At the harmonic transition-state theory on optB88-vdW//rev-vdW-DF2 level, the reaction Ni(CH2CHCH2)(Cp)* → Ni(cyclo[CCHCHCHCH])(CH2CHCH2)* + H* on Ni/Si-terminated NiSi(111) precovered with 4.3 I per nm² (cell cross-section 1.16 nm^2) (remark: the same calculation in rev-vdW-DF2 missed its lab check on clean surfaces' barriers; the layer rearranges into a higher form than its reference, and a lower one may exist; the barrier may be too high, as the path starts above the reactants' lowest state; may be too fast, as any rise to the separated fragments isn't counted) shows a lg(k_fwd/s⁻¹) at 200 °C of 4.9, a lg(k_fwd/s⁻¹) at 300 °C of 6.4 and a lg(k_fwd/s⁻¹) at 400 °C of 7.5.

At the r2SCAN level, vacant O site near the boundary between non-crystalline Y2O3 and non-crystalline SiO2 (distance to interface 1 = 5.6 Å, in a-SiO2, Si coordination number 2) (remark: one site in one model; a metastable level in HSE06; includes a wider rearrangement of the stack; the same calculation in HSE06 missed its lab check) shows a thermodynamic transition level ε(+1/0) relative to the valence band maximum of amorphous Y2O3 of 0.00 eV.

According to r²SCAN-D4//ωB97X-D3(BJ), the product complex of the gas-phase ligand exchange TiF4 + SiCl(CH3)3 → TiClF3 + SiF(CH3)3 (singlet) (remark: not checked against measurements) has a relative enthalpy ΔH at 298 K (isolated reactants taken as zero) of -47.1 kJ mol⁻¹.

According to HISS, the C-vacancy pair (C_As–V_Ga) in cubic gallium arsenide (total spin moment of 0 μB in the 0 charge state and 1 μB in the -1 charge state, with a metastable structure in the -1 charge state) (remark: the same atoms are lower as another defect; the pair isn't bound at some charges; such barriers missed their lab check, and real ones can be far lower) has a classical electron trapping barrier from configuration-coordinate potential energy curves, defect charge 0 before capture of 0.01 eV, a Marcus barrier for electron capture in charge state 0 of 0.01 eV and an E_b (Marcus), hole capture, q = -1 of 0.44 eV.

At the PBEsol level, Ge grain-boundary diffusion in the (10-11)[1-210] symmetric tilt GB of HCP Ru (remark: the same calculation in r2SCAN missed its lab check) shows an E(substitutional Ge) − E(most stable Ge state there) of 0.00 eV and a relative energy of the substitutional Ge–vacancy pair on Ru sites, referenced to the most stable Ge state there of 1.93 eV.

According to PBEsol (partly with r²SCAN force constants) + T-matrix and Boltzmann transport, interstitial Fe in beta-Ga2O3 [C2/m] (charge +3, 5 unpaired electrons, no free-carrier scattering, 1e20 defects/cm³, averaged over directions) (remark: the same calculation in r2SCAN missed its lab check on dopants that give free carriers; the defect's scattering is probably a little low; leaves out scattering by the defect's spin or reorientation; probably a little high, from the phonon mesh; rough, as a distortion around the defect is nearly unstable) has a reduction in lattice thermal conductivity at 300 K of 36 % and an increase in thermal resistivity at 300 K of 33 m K/kW.

At the G0W0@ωB97X-D3(BJ)//ωB97X-D3(BJ) level, gaseous Ga(CH2SiMe3)Cl2 (name: dichloro(trimethylsilylmethyl)gallium) (remark: not checked against measurements) shows a vertical ionization energy from occupied level 14 (counted from the HOMO, degenerate levels as one) of 21.9 eV, a vertical ionization energy from occupied level 15 (counted from the HOMO, degenerate levels as one) of 22.3 eV, a vertical ionization energy from occupied level 16 (counted from the HOMO, degenerate levels as one) of 23.4 eV, a vertical ionization energy from occupied level 17 (counted from the HOMO, degenerate levels as one) of 24.2 eV, a vertical ionization energy from occupied level 18 (counted from the HOMO, degenerate levels as one) of 24.8 eV and a vertical ionization energy from occupied level 19 (counted from the HOMO, degenerate levels as one) of 27.2 eV.

At the HISS level, the Au-Sn pair (Au_Si–Sn_Si) in silicon-I (overall spin moment 2 μB when the defect charge is +1, 1 μB when it is 0) (remark: the spin is unsure) shows an offset ΔQ of the potential energy curve minima for charge states +1 and 0 of 2.34 amu^½ Å and a largest single-atom relaxation between charge states +1 and 0 of 0.12 angstrom.

According to rev-vdW-DF2//r²SCAN+rVV10, the reaction O-H* + AlHMe2 → O-AlMe2* + H2 (first ligand exchange) on monoclinic HfO2(-111) hydroxylated to 2.3 terminal OH/nm² and 2.3 bridging OH/nm² (slab area 1.31 nm² per cell) (remark: r2SCAN+rVV10 missed its lab check on barriers) has an energy barrier relative to the adsorbed reactants of 0.77 eV, a transition-state energy relative to the separated reactants of -1.54 eV and an E(TS) − E(adsorbed products) of 1.41 eV.

According to r²SCAN ΔSCF, a Zn atom (neighbours O at 1.89, 2.01, 2.02 and 2.03 Å; nearest metal Zn at 2.72 Å; 2.65 Å from the defect) at an O vacancy (charge +2; the missing O was bonded to 1 In and 3 Zn; nearest metals Zn at 1.9 Å, Zn at 2.3 Å, In at 2.3 Å, Zn at 2.6 Å and Zn at 2.9 Å) in amorphous In-Zn-O with In:Zn = 1:2 (remark: not checked against measurements; a learned potential made the glass; without the cell's charged background, about 0.2 eV higher per unit of positive charge) has a core-electron binding energy shift ΔCEBE of Zn 2p from the Zn mean in the defect-free film of 0.13 eV.

According to r2SCAN, an O atom (bonded to 3 In and 1 Zn; 3.52 Å from the defect) at an O vacancy with one H 2.3 Å away (charge -1; as H on metal; the missing O was bonded to 3 In and 1 Ga; the metals nearest to the vacant site are Ga at 1.8 Å, In at 2.1 Å, In at 2.3 Å, In at 2.7 Å and Zn at 3.0 Å) in amorphous In-Ga-Zn oxide (In:Ga:Zn = 3:1:2) (remark: not checked against measurements; a learned potential made the glass; the structure isn't a minimum in HSE06; it may ionize in a larger cell; metals trap two of the electrons, and in HSE06 such forms are almost never as stable as charge +1; without the cell's charged background, about 0.2 eV higher per unit of positive charge; with the core hole its sign may differ) has an initial-state O 1s core-level binding energy shift relative to the O average in the defect-free film of 0.21 eV and an O 1s BE shift (initial state only, same atom, defective minus pristine) of -0.01 eV.

According to r²SCAN ΔSCF on r²SCAN+rVV10 geometries, a Cl atom (bonded to W; Cl-W 2.27 Å; one of 2 alike) of intact adsorbed WCl5 on Mo(110) with one threefold-site O atom per two top-layer Mo atoms (2×1 periodicity) (at a coverage of 0.89/nm²) (remark: its lab check passed, but had no case like this; partly dissociated, with a bond stretched by over 18%; at best metastable, as a reacted form is lower; may include a change of magnetic state) has a Cl 2p3/2 BE (vs. E_F, one-point calibration to experiment) of 197.92 eV.

According to r²SCAN with half a core hole, an O atom (neighbours Ga at 1.80 Å (which has 4 O), Zn at 1.93 Å (4 O), In at 2.25 Å (6 O)) in non-crystalline InGaZnO4 formed by cooling at 270 kelvin per picosecond (quenched, defect-free, sample ID 4, 1 eV broadening applied, energy calibrant: measured ZnO peak) (remark: such values missed their lab check; a learned potential made the glass) has a position of the 5th of 5 absorption peaks at the O K edge of 546.4 eV.

According to r²SCAN-D4//ωB97X-D3(BJ), the gas-phase dissociative ionization e⁻ + SiH2(NMe2) → SiH2 + NMe2⁺ (rearranged) + 2 e⁻ (remark: not checked against measurements) has a thermochemical threshold at 0 K of 9.09 eV.

At the rev-vdW-DF2 level, gaseous Ca(C5Me5)2(C4H10O) (C4H10O has SMILES CCOCC) (from the crystal with space group P212121, 4 formula units per primitive cell, hypothetical packing copied from the Sr analogue, an ordered model of a disordered crystal) shows a dipole moment of 4.92 D, an average Ca-O bond distance of 2.470 angstrom and an average Ca-C bond distance of 2.671 angstrom.

According to r²SCAN on HSE06 geometries, a Re atom occupying a Ga lattice site (Re_Ga) in wurtzite gallium nitride (charge +1, spin 1/2, about Cs symmetry, nucleus: Ga with 4 N at 1.93 to 1.98 Å, 3.28 Å from the atom with the most spin, mean of 2 alike) has a ⁶⁹Ga quadrupole coupling constant of 11.5 MHz and a ∫(ρ↑ − ρ↓) dV over the atom's Voronoi cell of 0.007 electrons.

At the DD-PBE0 level, diffusion of the Al self-interstitial along the (01-12) twin boundary in corundum Al2O3 (charge +3) (remark: the same calculation in r2SCAN missed its lab check; no finite-size charge correction) shows an energy barrier to migration along [2-1-10] of 2.85 eV, an energy barrier to migration along [01-1-1] of 2.27 eV and a migration barrier along the easiest direction, referenced to bulk of 0.83 eV.

At the HSE06 level, O at an interstitial site (O_i) in rhombohedral bismuth telluride (Δμ_i = 0 for all elements, relative to the elemental phases) (remark: a lower state may be missing; not checked against measurements) shows an energy of defect formation with the Fermi level at the gap centre of -0.17 eV, a preferred defect charge q with the electron chemical potential at mid-gap of 0.00 e, a ΔE_f(q = 0) with the Fermi energy at the VBM of -0.17 eV and a ΔE_f(q = -2) with the Fermi energy at the VBM of 0.95 eV.

According to LAK on r²SCAN geometries, a Zn atom (with a share of the trapped electrons; neighbours O at 2.00, 2.06 and 2.16 Å; nearest metal Ga at 2.45 Å; 2.4 Å from the defect) at an O vacancy holding one H (charge -1; as H on metal; the missing O was bonded to 2 In and 2 Zn; nearest metals In at 2.2 Å, In at 2.3 Å, Zn at 2.4 Å, Ga at 2.9 Å and Zn at 3.0 Å) in amorphous InGaZnO_x (In/Ga/Zn molar ratio 2/1/3) (remark: such values missed their lab check; a learned potential made the glass; it may ionize in a larger cell; metals trap two of the electrons, and in HSE06 such forms are almost never as stable as charge +1) has a ⁶⁷Zn NMR quadrupolar coupling parameter C_Q of -19.9 MHz and a quadrupole asymmetry parameter η of 0.58.

At the RPBE//r²SCAN+rVV10 level, the reaction Ti(NMe2)4 → Ti(NMe2)3* + NMe2* (dissociative adsorption) on bare Au(111) (1.16 nm² cell) (remark: r2SCAN+rVV10 missed its lab check on barriers; a lower path may exist) shows an activation barrier relative to the adsorbed state of 0.76 eV, a transition-state energy relative to the separated reactants of 2.45 eV, a reverse reaction barrier of 0.21 eV and an E_a,overall (largest energy increase from any state to a later one) of 2.45 eV.

According to r²SCAN with semicore states, an O atom (bonded to 2 In and 2 Zn at 1.98 to 2.23 Å) in amorphous In-Zn-O with In:Zn = 1:5 (quenched sample no. 3, free of defects) (remark: such values missed their lab check; a learned potential made the glass) has a NQCC C_Q for ¹⁷O of 2.43 MHz.

According to HSE06, a Cd atom occupying a W lattice site (Cd_W) in tungsten trioxide [P2_1/c] (Δμ_i = 0 for all elements, relative to the elemental phases) (remark: a hybrid suits this metal reservoir poorly; not checked against measurements) has a ΔE_f(q = 0) with the Fermi energy at the VBM of 10.04 eV and a ΔE_f(q = -4) with the Fermi energy at the VBM of 16.83 eV.

At the rev-vdW-DF2 level, an ordered monolayer of the sulfonic acid C6H6O3S (R-SO3H → RSO3* + H*, R = phenyl, H* on a surface anion) on adsorbate-free AlN(10-10) (remark: not checked against measurements; a small difference, which magnifies errors) shows a ΔE_rxn per additional molecule for a coverage change from 2.59 to 3.24 nm⁻² (exothermic if negative) of -5.2 eV and a ΔE_rxn per additional molecule for a coverage change from 3.24 to 4.32 nm⁻² (exothermic if negative) of -2.9 eV.

At the HSE06 ΔSCF on r²SCAN+rVV10 geometries level, a C atom (bonded to 2 C and F) of intact adsorbed hexafluorobutadiene on hydroxylated m-ZrO2(-111) slab with 4.5 bridge-bonded OH per nm² of surface (at a coverage of 0.75/nm²) (remark: not checked against measurements) shows a ΔBE(C 1s) vs. gas-phase C4F6 C bonded to 2 C and F of -2.37 eV.

According to HSE06 on r²SCAN geometries (VASP), Tl substituting for B at the (111) coherent twin boundary in boron phosphide [F-43m] (ortho-twin, in the 0 charge state) (remark: not checked against measurements) has a segregation energy at the site closest to the fault plane (negative = bound) of -0.224 eV.

At the r2SCAN level, a near-interface V_As plus H for Al2O3 on As-terminated GaAs(001) (0.7 Å deep in GaAs, interface 1, top As-terminated GaAs(001)/Al2O3 interface) (remark: one site in one model; includes a wider rearrangement of the stack; the defect moves or rebonds away from this site; not checked against measurements) shows an energy to release H into an interstitial site 7.3 Å into GaAs, Fermi level at the GaAs conduction-band minimum of 2.19 eV.

At the ωB97X-D3(BJ) level, the gas-phase oxidative addition Ru(CO)4 + HF → RuHF(CO)4 shows an entropy change from separated reactants to the transition state on the singlet potential energy surface at 298 K and 1 bar of -138.3 J/(mol K) and a zero-point energy correction to the activation enthalpy from separated reactants (singlet pathway) of -3.1 kJ mol⁻¹.

According to r²SCAN ΔSCF, an added O atom (bonded to 5 Ta at 2.18 to 2.59 Å; in the electrode's outer plane) at O on N's site (in the electrode's outer plane) in a stack of TaN(001)–amorphous SiO2–TaN(001) junction with O added at an areal density of 4.0 nm⁻² (remark: atoms' shifts narrowly missed their lab check; one small model of the interface; the shift's zero is unsure by a few tenths of an eV) has a ΔBE(O 1s) vs. the defect-free a-SiO2 average at 3–5.5 Å from the metal of -1.33 eV.

According to LDA, a bilayer of boron phosphide on MoSSe (S-Mo-Se from the bottom) in AbA Ab stacking (stacking listed bottom to top, anions in uppercase, layers strained to a common in-plane lattice constant) (remark: not checked against measurements) has an E_rel vs. AbA Bc stacking of 45.60 meV per unit cell, a distance from the top atomic plane of the lower layer to the bottom atomic plane of the upper layer of 3.607 angstrom and a dipole potential step (upper vacuum relative to lower vacuum) of 811.7 mV.

At the optB88-vdW//rev-vdW-DF2 level, the decomposition of SiHCl3* to SiHCl2* + Cl* over silicon-terminated NbSi2(10-12) with preadsorbed iodine (5.2 atoms/nm²) (cell cross-section 1.53 nm^2) (remark: not checked against measurements; the surface itself rearranges) shows a Δ_rE for separately adsorbed species of -0.53 eV.

At the LDA level, a bilayer of GaSe-type Ga2SSe (Se-Ga-Ga-S from the bottom) on PtSe2 sliding from AbC AccA to AbC BaaB stacking (sites lettered from the bottom, anions in capitals, strained to a common lattice) (remark: not checked against measurements) shows a peak interlayer shear stress (out of AbC BaaB stacking) of 431 MPa.

At the HSE06 on r²SCAN+rVV10 geometries level, layered hexagonal (held flat) AlN with Mg on 8.33% of the cation sites and Hf on 8.33% of the cation sites (clamped to the wurtzite phase's (0001) plane at -2% biaxial strain, one quasi-random Al40Mg4Hf4N48 cell) (remark: this method missed its lab check) shows a computed bandgap (counting any defect levels) of 3.12 eV.